1. MnO6RuZn (P4_2nm, tetragonal): r²SCAN+U conduction-band effective mass 5.90 m₀
2. ErK3Pr2Te6 (C2/m, monoclinic): r²SCAN+rVV10 conduction-band effective mass 0.50 m₀
3. Cu2Li2O9S2 (P4_2, tetragonal): r²SCAN conduction-band effective mass 8.90 m₀
4. half-Heusler titanium cobalt antimonide (F-43m, cubic): r²SCAN conduction-band effective mass 2.00 m₀
5. BaAsS2 (P21/c): r²SCAN+rVV10 conduction-band effective mass 0.78 m₀
6. Br5Te4U (P-1, triclinic): r²SCAN+rVV10 conduction-band effective mass 24.00 m₀
7. AlKLi4O4 (P2_1/c, monoclinic): r²SCAN conduction-band effective mass 0.57 m₀
8. Li4O12Te3Ti (P2, monoclinic): r²SCAN conduction-band effective mass 6.60 m₀
9. LaTa3O9 (P21/m): r²SCAN conduction-band effective mass 0.88 m₀
10. Cd3Mn2Te5 (I-4m2, tetragonal): r²SCAN+rVV10 conduction-band effective mass 0.27 m₀
11. Ga2O6Se (P4_2/mnm, tetragonal): r²SCAN conduction-band effective mass 0.27 m₀
12. Fr2LiSbCl6 (Fm-3m): r²SCAN+rVV10 conduction-band effective mass 0.74 m₀
13. Bi2CaInO6 (R3, rhombohedral): r²SCAN conduction-band effective mass 1.90 m₀
14. Cs2SnS3 (C2/m): r²SCAN+rVV10 conduction-band effective mass 0.56 m₀
15. ordered HgI0.5Br1.5 (Pmm2, orthorhombic): r²SCAN+rVV10 conduction-band effective mass 0.25 m₀
16. BaPO3F (P21/c): r²SCAN conduction-band effective mass 0.50 m₀
17. AgBiCs2 (Cmcm, orthorhombic): r²SCAN+rVV10 conduction-band effective mass 0.25 m₀
18. C4H8Br2CdO4Pb2 (P-1): r²SCAN+rVV10 conduction-band effective mass 1.70 m₀
19. As2Fe2NSr2 (C2/m, monoclinic): r²SCAN conduction-band effective mass 1.30 m₀
20. Li2MnO4Sn (I-4m2, tetragonal): r²SCAN+U conduction-band effective mass 0.41 m₀
21. BiFrPo2 (R-3m, rhombohedral): r²SCAN+rVV10 conduction-band effective mass 0.10 m₀
22. Ca2NaPuTe4 (P2/m, monoclinic): r²SCAN+rVV10 conduction-band effective mass 11.00 m₀
23. AmN2O2Si2 (P1, triclinic): r²SCAN conduction-band effective mass 0.58 m₀
24. Ga3Rb2 (I4/mmm, tetragonal): r²SCAN conduction-band effective mass 0.25 m₀
25. AgIn3Te4 (P-4m2, tetragonal): r²SCAN+rVV10 conduction-band effective mass 0.22 m₀
26. C18H14O (P2_1, monoclinic): r²SCAN+rVV10 conduction-band effective mass 4.90 m₀
27. AgBrCl3Fe (P1, triclinic): r²SCAN+U+rVV10 conduction-band effective mass 10.00 m₀
28. Ga2NiO6Sn (R3, rhombohedral): r²SCAN+U conduction-band effective mass 0.26 m₀
29. cadmium thiochromite thiospinel: r²SCAN conduction-band effective mass 0.34 m₀
30. CrGa3Mg2S8 (R-3m, rhombohedral): r²SCAN conduction-band effective mass 0.41 m₀
31. CaClHS (C2/m, monoclinic): r²SCAN+rVV10 conduction-band effective mass 0.96 m₀
32. Cl6CoCs2K (Immm, orthorhombic): r²SCAN+U+rVV10 conduction-band effective mass 28.00 m₀